Computed values

With r2SCAN+rVV10, we obtain for Sb2AsSe2 in #12 a volume of 26.6 Å³ per atom. Calculations on AcGdNa2Te4 in #66 with r2SCAN+rVV10 yield a D_calc of 5.78 g/cc, a formation energy ΔE_cp relative to the most competing phases of 34 meV atom⁻¹ and a cohesive energy of 4.12 eV atom⁻¹.